First-principles data

Task: estimate the r2SCAN ΔSCF result for Pd on Si's site in 4H-SiC (P63mc) (4H polytype, charge +2, on the Si site with 4 C at 1.89 to 1.90 Å, atom: Si with 4 C at 1.87 to 1.90 Å, 3.1 Å from the defect) (remark: such values missed their lab check; the frozen core may make Si's shifts 10 to 20% too large).
Answer: Si 2p BE shift referenced to the same crystallographic site in the pristine host 0.74 eV, Si 2p binding energy minus its site-averaged value in the defect-free lattice 0.76 eV, Si 2p initial-state CLS vs. the equivalent site in defect-free bulk 0.80 eV and core-hole screening component of the silicon 2p XPS chemical shift vs. the same crystallographic site in the defect-free crystal -0.06 eV

Q: What does r²SCAN give for wurtzite-type Zn0.67Mg0.33O containing Si at 2.08% of cation sites and charge-balancing cation vacancies at 2.08% of cation sites (stress-free, single Zn30Mg16SiO48 special quasirandom structure, lowest-barrier path found without constraints for polarization reversal in 48 formula units) (remark: not checked against measurements)?
A: The ferroelectric switching barrier is 44.9 meV per formula unit.

Task: estimate the r2SCAN molecular dynamics result for one impact of a neutral 15 eV Ar atom on Mo(110) with 0.5 ML O in threefold hollows, (2×1) (0° incidence, aim 0.1 Å from the highest Mo atom, line of flight 1.77 Å from O at +1.1 Å and 1.78 Å from O at +1.1 Å relative to the top, T_slab = 0 K, at the peak of the force on the projectile) (remark: one trajectory, not a mean).
Answer: projectile force F_proj 33.2 eV/Å, distance r from the incident particle to the nearest Mo atom 1.74 Å, signed depth of the projectile from the uppermost host atom (positive downward) -1.63 Å and kinetic energy E_kin of the bombarding particle 1.72 eV

Task: estimate the transition-state theory on HSE06-D3(BJ)//r2SCAN+rVV10 result for the reaction Sn-O-H* + HfCl4 → Sn-O-HfCl3* + HCl (next cycle's ligand exchange; following O-H* + SnCl4 → O-SnCl3* + HCl and then O-SnCl3* + H2O → O-SnCl2(OH)* + HCl and then O-SnCl2(OH)* + H2O → O-SnCl(OH)2* + HCl and then O-SnCl(OH)2* + H2O → O-Sn(OH)3* + HCl; the grafted Sn is bonded to one O and one OH of the surface) on α-cristobalite SiO2(101) with 4.9 single silanols per nm² (1.63 nm² cell) (remark: r2SCAN+rVV10 missed its lab check on barriers; a lower path may exist; the products lie above the transition state; the starting surface has a lower form).
Answer: log10(k/s⁻¹) from the adsorbed state at 100 °C 1.1, log10(k/s⁻¹) from the adsorbed state at 200 °C 3.7, log10(k/s⁻¹) from the adsorbed state at 300 °C 5.4 and log10(k/s⁻¹) from the adsorbed state at 400 °C 6.6

Q: What does r2SCAN+rVV10 give for wurtzite-type ZnO containing Sn at 2.08% of cation sites and charge-balancing cation vacancies at 2.08% of cation sites (zero pressure, one Zn46SnO48 SQS)?
A: The mean atomic charge of Zn from Bader analysis is 1.29 e, the mean atomic charge of Sn from Bader analysis is 2.44 e and the mean atomic charge of O from Bader analysis is -1.29 e.

Task: estimate the DD-PBE0 on HSE06 geometries result for an Au_Ga center in zinc-blende GaP (charge +1, spin 3/2, about Td symmetry, nucleus: P with 4 Ga at 2.36 to 2.37 Å, 5.95 Å from the atom with the most spin, mean of 12 alike) (remark: the ground state is unsure; the isotropic part lacks core polarization).
Answer: A_iso(³¹P) 9.60 MHz and ³¹P anisotropic hyperfine coupling constant b (A∥ = a + 2b) 5.29 MHz

Q: What does r2SCAN+rVV10 give for a C atom (bonded to H and 2 O, and to O of the surface) of intact adsorbed HCOOH on bare hexagonal La2O3(0001) surface (coverage = 0.83/nm2) (remark: at best metastable, as a reacted form is lower; a bond of the surface opens)?
A: The r(C-H) is 1.10 Å, the C-O bond length (min) is 1.34 Å, the distance from C to its farthest bonded O neighbor is 1.58 Å, the C–O bond length to the surface is 1.34 Å and the height relative to the topmost heavy atom of the surface before adsorption is 1.5 Å.

Task: estimate the HSE06 result for interstitial O near the interface of amorphous HfO2 on amorphous InGaZn4O7 (1.6 Å into the amorphous HfO2 from interface 2, bonded to 1 O at charge +2, bonded to 1 Hf + 1 In + 2 Zn at charge -2) (remark: one site in one model; its depth differs with its charge).
Answer: net spin moment, q = +1 1 μ_B, distance from the O atom to its nearest bonded neighbour, O, charge state +1 1.307 Å, IAO partial charge on O (charge state +1) -0.18 e and highest Hirshfeld atomic spin density, on O, q = +1 0.55 μ_B